Computed values

When AcHCl2 (space group P63/mmc) is calculated with optB86b-vdW, the net magnetization is 0.0 Bohr magnetons per atom.
We ran DFT-r2SCAN on ScFe2P2 (space group I4/mmm) and found that its net magnetization is 0.0 Bohr magnetons per atom.
We ran r²SCAN+U on CaCoF4 (space group C2/c) and found that its net magnetization is 0.0 Bohr magnetons per atom.
When jacutingaite (HgPt2Se3) is calculated with r²SCAN+rVV10, the net magnetization is 0.0 Bohr magnetons per atom.
When orthorhombic perovskite lanthanum gallium oxide is calculated with DFT-PBE, the net magnetization is 0.0 Bohr magnetons per atom.
When monoclinic TaNi3 is calculated with DFT-PBE, the net magnetization is 0.0 Bohr magnetons per atom.
We ran DFT-r2SCAN on ScBC (space group Pmmm) and found that its net magnetization is 0.0 Bohr magnetons per atom.
We ran DFT-HSE06 on double perovskite Ba2CaTeO6 and found that its net magnetization is 0.0 Bohr magnetons per atom.
When Mg2VNi3Sb3 (space group I-4m2) is calculated with DFT-PBE, the net magnetization is 0.0 Bohr magnetons per atom.
We ran DFT-r2SCAN on Mn4Bi2N (space group I41/amd) and found that its net magnetization is 0.0 Bohr magnetons per atom.
When K2NaAuTe2 (space group Ibam) is calculated with DFT-PBE, the net magnetization is 0.0 Bohr magnetons per atom.
We ran DFT-PBEsol on PtCuBe2 (space group Fm-3m) and found that its net magnetization is 0.0 Bohr magnetons per atom.
When Fr3Ra2SbBr4 (space group P4/mmm) is calculated with r²SCAN+rVV10, the net magnetization is 0.0 Bohr magnetons per atom.
When K2NiF4-type dicalcium germanate is calculated with r²SCAN+rVV10, the net magnetization is 0.0 Bohr magnetons per atom.
When LiBe(CO3)F (space group R3) is calculated with DFT-r2SCAN, the net magnetization is 0.0 Bohr magnetons per atom.
We ran DFT-r2SCAN on Fe2NiPd (space group I-4m2) and found that its net magnetization is 1.8 Bohr magnetons per atom.
We ran r²SCAN+U on cobalt(II) tellurite (space group R-3) and found that its net magnetization is 0.0 Bohr magnetons per atom.
We ran DFT-r2SCAN on WRe3Al4 (space group P4mm) and found that its net magnetization is 0.0 Bohr magnetons per atom.
We ran DFT-PBE on Th3P4-type U3As4 and found that its net magnetization is 0.9 Bohr magnetons per atom. Experimentally, it has a saturation moment per atom of 0.733 μB (Th3P4 type).
We ran DFT-r2SCAN on Li4Cu2S3 (space group P-1) and found that its net magnetization is 0.0 Bohr magnetons per atom.
We ran DFT-PBE on CsSrGaF6 (space group F-43m) and found that its net magnetization is 0.0 Bohr magnetons per atom.
When Li2AgIn (space group F-43m) is calculated with DFT-PBE, the net magnetization is 0.0 Bohr magnetons per atom.
When RaCd2As2 (space group P-3m1) is calculated with r²SCAN+rVV10, the net magnetization is 0.0 Bohr magnetons per atom.
We ran DFT-PBEsol on LaLuO2F2 (space group P2/c) and found that its net magnetization is 0.0 Bohr magnetons per atom.